Computed values

Q: What does PBEsol + Boltzmann transport with a constant mean free path give for SrPdTl$_2$ intermetallic [Cmcm, orthorhombic] (r2SCAN-optimized geometry with lattice parameters a < c < b) (remark: not checked against measurements)?
A: The orbital MR (B ⊥ I, Bλ = 100 T nm, three-axis average) is 3.0 %, the orbital MR (B ⊥ I, Bλ = 1000 T nm, three-axis average) is 65 %, the longitudinal orbital MR (three-axis average, field × mean free path = 100 T nm) is 1.3 % and the longitudinal orbital MR (three-axis average, field × mean free path = 1000 T nm) is 19 %.